{"compound": "HfW2ZrSi4", "space_group": "#25", "system": "pressure: 4 GPa", "method": "rev-vdW-DF2", "DOS near EF (about ±0.2 eV) [states/eV per atom]": 0.383}
{"compound": "Pt5La", "space_group": "#191", "method": "r²SCAN", "remark": "doubtful", "DOS near EF (about ±0.2 eV) [states/eV per atom]": 0.691}
{"compound": "RuScB", "space_group": "#189", "method": "r²SCAN", "DOS near EF (about ±0.2 eV) [states/eV per atom]": 0.734}
{"compound": "CoRhRuTa", "space_group": "#47", "system": "pressure: 7.5 GPa", "method": "GGA-PBE", "DOS near EF (about ±0.2 eV) [states/eV per atom]": 0.911, "Fermi velocity averaged over the Fermi surface [10⁵ m/s]": 3.831}
{"compound": "VHfO4", "space_group": "#65", "system": "-1% [001] uniaxial strain", "method": "GGA-PBE", "DOS near EF (about ±0.2 eV) [states/eV per atom]": 0.546, "spin polarization ratio near the Fermi energy [%]": 100, "largest local spin magnetic moment μ_spin [μ_B]": 1.030, "E_strain [meV per atom]": 1.198, "longitudinal stress in uniaxial tension (+) or compression (−) [GPa]": -2.867}
{"compound": "Ga2SnCdLi2", "space_group": "#160", "method": "LDA", "DOS near EF (about ±0.2 eV) [states/eV per atom]": 0.359}
{"compound": "GaIn2Te2Se", "space_group": "#156", "system": "-3% isotropic strain within the (0001) plane", "method": "LDA", "DOS near EF (about ±0.2 eV) [states/eV per atom]": 0.404}
{"compound": "VTaN2", "space_group": "#44", "method": "GGA-PBEsol", "DOS near EF (about ±0.2 eV) [states/eV per atom]": 0.095}
{"compound": "alpha-Ta", "system": "+1.5% isotropic strain within the (001) plane", "method": "GGA-PBE", "DOS near EF (about ±0.2 eV) [states/eV per atom]": 1.333, "Fermi velocity averaged over the Fermi surface [10⁵ m/s]": 5.957}
{"compound": "NbHfCo4Si4", "space_group": "#65", "system": "(010) plane strained biaxially by +2.4%, remaining dimensions unchanged", "method": "GGA-PBE", "DOS near EF (about ±0.2 eV) [states/eV per atom]": 0.604, "E_strain [meV per atom]": 19.89, "mean biaxial stress (tension positive) [GPa]": 9.607}
{"compound": "Hg4PTe2Br", "space_group": "Pmm2", "system": "on the lattice of Cd4PTe2Br", "method": "GGA-PBE", "remark": "doubtful", "DOS near EF (about ±0.2 eV) [states/eV per atom]": 0.020}
{"compound": "W3Ta", "space_group": "#40", "method": "r²SCAN+rVV10", "DOS near EF (about ±0.2 eV) [states/eV per atom]": 0.606}
{"compound": "InCuLa2", "space_group": "#123", "system": "using the La2CuAl cell parameters", "method": "GGA-PBEsol", "DOS near EF (about ±0.2 eV) [states/eV per atom]": 1.116, "Fermi velocity averaged over the Fermi surface [10⁵ m/s]": 2.686}
{"compound": "Ni3Fe", "space_group": "I4/mmm", "method": "revPBE", "DOS near EF (about ±0.2 eV) [states/eV per atom]": 0.962, "Fermi velocity averaged over the Fermi surface [10⁵ m/s]": 2.444, "spin polarization ratio near the Fermi energy [%]": -68.57, "largest local spin magnetic moment μ_spin [μ_B]": 2.745, "experiment": "Fe0.25Ni0.75 (Pm-3m): ordered moment 3.1 μB (single crystal, for Fe, 300 K, atomically ordered, neutron scattering)"}
{"compound": "ReWTe4", "space_group": "#187", "system": "pressure: 4 GPa", "method": "GGA-PBE", "DOS near EF (about ±0.2 eV) [states/eV per atom]": 0.640}
{"compound": "AuAg", "space_group": "R-3m", "method": "GGA-PBEsol", "DOS near EF (about ±0.2 eV) [states/eV per atom]": 0.287, "Fermi velocity averaged over the Fermi surface [10⁵ m/s]": 13.12}